1. ZrPdAs₂(1 0 0) surface (P4/nmm), film thickness 5.8 Å: DFT-PBEsol (remark: doubtful) average DOS within approximately ±0.2 eV of the Fermi level 0.679 states/eV per atom
2. ZrSnS2Se2 (Cm), sheet, 2 layers: rev-vdW-DF2 (remark: doubtful) work function φ 6.3 eV
3. Co3Al3Si (R-3m), neutral Si-on-Co antisite, 28-atom cell, from the pure elements: DFT-PBEsol formation energy E_f 2.1 eV
4. Al₈C₃N₄ (R3̄m), aluminum-site copper (next to 1 C and 3 N), substituted fraction x = 1/24: hybrid DFT (HSE06) average DOS within approximately ±0.4 eV of the Fermi level 0.080 states/eV per atom, spin polarisation in the vicinity of the Fermi level -34.58 %, M_tot per cell 2.136 μ_B, maximum site-projected spin moment 0.555 μ_B
5. MoTaS₃Se (R3m), selenium-site bromine, substituted fraction x = 1/4: HSE06+D3(BJ) average DOS within approximately ±0.4 eV of the Fermi level 0.303 states/eV per atom
6. Mo₂NbTiN₄(112̄0) surface (P6̄m2), film thickness 5.7 Å: r²SCAN+SOC average DOS within approximately ±0.2 eV of the Fermi level 0.596 states/eV per atom
7. Zn₃Hg₃CdTe₇ (R3m), neutral mercury on the zinc site (site 3 of 3), 42-atom supercell, elemental reference states: DFT-PBEsol (remark: doubtful: it includes the strain energy of another functional's geometry) formation energy E_f 0.4 eV
8. MoW₂Ta(0 1 0) surface (Imm2), film thickness 11.2 Å: vdW-DF3-opt1 average DOS within approximately ±0.2 eV of the Fermi level 0.666 states/eV per atom